DFT results

monoclinic BaSrV4Mo2O16 (space group C2/m) by r2SCAN meta-GGA -> highest spin moment of any atom 1.392 μB
B2 ScCo by r2SCAN meta-GGA (remark: doubtful: the moment doesn't fit the electron count, so bands are partly filled on this k-mesh) -> highest spin moment of any atom 1.037 μB
trigonal NiTcBr6 (space group P-31m), neutral interstitial bromine (Br_i), periodic cell with 24 atoms by r²SCAN+rVV10 (remark: doubtful: the run may have ended in a false, metastable or unconverged electronic or spin state) -> highest spin moment of any atom 1.453 μB
rhombohedral Fe2CoNi(11-20) surface (space group R3m), 7.4 Å slab by DFT (PBEsol) -> highest spin moment of any atom 2.938 μB
tetragonal CdFe2O4 (space group I41/amd) by MS-B86bl -> highest spin moment of any atom 4.041 μB
ordered HfS0.5Se1.5, neutral vacant selenium site (VSe) (site 2 of 3) in a sheet, periodic cell with 36 atoms by HSE12 -> highest spin moment of any atom 0.224 μB
hexagonal CsVI3 (space group P63/mmc) by DFT (PBEsol) (remark: not the ground state) -> highest spin moment of any atom 2.699 μB [observed: ordered moment 1.6 μB (CsNiCl3 type, for V, extrapolated to 0 K)]
monoclinic Sn3O4 (space group P21/c), gallium-for-tin substitution (GaSn) (3-fold site), 1-in-12 replacement by HSE12s (remark: doubtful: differences from other cells or methods may come from unequal k-meshes, smearings or other settings) -> highest spin moment of any atom 0.089 μB
alpha-TeVO4(001) surface, 12.1 Å slab by r2SCAN meta-GGA -> highest spin moment of any atom 0.847 μB
monoclinic CuTi2O5 (space group C2/c) by DFT-LDA -> highest spin moment of any atom 0.548 μB
SrV3O7 (space group Pmmn) by r2SCAN meta-GGA -> highest spin moment of any atom 0.779 μB
rhombohedral CoOsF6(11-20) surface (space group R-3), 10.4 Å slab by r2SCAN meta-GGA -> highest spin moment of any atom 2.704 μB